Calculated properties

Task: estimate the PBEsol result for TiCoAl$_5$ intermetallic (P4/mmm, tetragonal).
Answer: enthalpy of formation -0.44 eV atom⁻¹

Q: What does N12 give for Sc$_3$Hf$_2$ZrIr$_6$ intermetallic (C2/m, monoclinic) (remark: doubtful: it includes the strain energy of another functional's geometry)?
A: The enthalpy of formation is -0.93 eV atom⁻¹.

Q: What does LDA give for Mg4Cu3AgSb4 (P-43m)?
A: The enthalpy of formation is -0.30 eV atom⁻¹.

Q: What does PET-OMAD-S (machine-learned potential) give for AsIn$_3$Sb$_2$ (P3m1, trigonal)?
A: The enthalpy of formation is -0.10 eV atom⁻¹.

Q: What does r2SCAN give for As$_4$Mg$_2$SiSn (I$\bar{4}$, tetragonal)?
A: The enthalpy of formation is -0.42 eV atom⁻¹.

Q: What does HSE06 give for ZrAu$_4$ intermetallic (I4/m, tetragonal)?
A: The enthalpy of formation is -0.44 eV atom⁻¹.

Q: What does MACE-MPA-0 (machine-learned potential) give for rhombohedral Ge₄SSeTe₂ (R3m, No. 160)?
A: The enthalpy of formation is -0.14 eV atom⁻¹.

Q: What does PET-OMat-S (machine-learned potential) give for Cd4MnSe2Te3 (Imm2) (remark: not the ground state)?
A: The enthalpy of formation is -0.45 eV atom⁻¹.

Task: estimate the r2SCAN result for TiAlC2 (P4/mmm).
Answer: enthalpy of formation -0.22 eV atom⁻¹

Task: estimate the SevenNet-l3i5 (machine-learned potential) result for SrCuBr4 (I4/mcm).
Answer: enthalpy of formation -1.24 eV atom⁻¹

Task: estimate the PBEsol result for the sodium rubidium sulfide NaRbS (P4$_2$/mmc, tetragonal).
Answer: enthalpy of formation -0.94 eV atom⁻¹

Q: What does r2SCAN give for ordered Cd$_{0.4}$Zn$_{0.6}$Te (I$\bar{4}$m2, tetragonal)?
A: The enthalpy of formation is -0.55 eV atom⁻¹.

Task: estimate the r2SCAN result for the molybdenum nitride Mo$_2$N (R$\bar{3}$m, rhombohedral).
Answer: enthalpy of formation -0.31 eV atom⁻¹
Experiment gives Mo2N (phase not stated) a formation enthalpy of -19.5 kcal/mol, or -0.2819 eV/atom (298 K).

Q: What does SevenNet-0 (machine-learned potential) give for CdCu$_2$GeSTe$_3$ (Cm, monoclinic)?
A: The enthalpy of formation is -0.24 eV atom⁻¹.

Q: What does RPA@r²SCAN give for Ti$_5$Ru intermetallic (Cmmm, orthorhombic)?
A: The enthalpy of formation is -0.22 eV atom⁻¹.

Q: What does PET-OMAD-S (machine-learned potential) give for the beryllium cadmium telluride Be$_5$CdTe$_6$ (P31m, trigonal)?
A: The enthalpy of formation is -0.33 eV atom⁻¹.

Q: What does r2SCAN give for the sodium zinc arsenide NaZnAs (P$\bar{6}$m2, hexagonal)?
A: The enthalpy of formation is -0.51 eV atom⁻¹.

Task: estimate the PBEsol result for Zr$_2$Ti$_2$PbSn intermetallic (I4mm, tetragonal).
Answer: enthalpy of formation -0.36 eV atom⁻¹

Q: What does HSE06 give for the magnesium cadmium mercury telluride Mg$_2$Cd$_2$HgTe$_5$ (R3m, rhombohedral)?
A: The enthalpy of formation is -0.71 eV atom⁻¹.

Q: What does optB86b-vdW give for BiO$_4$P (Cmcm, orthorhombic)?
A: The enthalpy of formation is -2.12 eV atom⁻¹.
In the lab, BiO4P (monoclinic, P21/c) shows a formation enthalpy of -1173 kJ/mol.

Task: estimate the SevenNet-0 (machine-learned potential) result for Al$_2$InNSb$_2$ (Cm, monoclinic).
Answer: enthalpy of formation -0.23 eV atom⁻¹

Task: estimate the LDA result for RuRh2Pt (I-4m2).
Answer: enthalpy of formation 0.00 eV atom⁻¹

Task: estimate the LDA result for ordered Rb$_{0.8}$Na$_{0.2}$H (R$\bar{3}$m, rhombohedral) (remark: doubtful: it includes the strain energy of another functional's geometry).
Answer: enthalpy of formation -0.25 eV atom⁻¹

Task: estimate the HSE06 result for MnFeNi$_{10}$ intermetallic (C2/m, monoclinic).
Answer: enthalpy of formation -0.20 eV atom⁻¹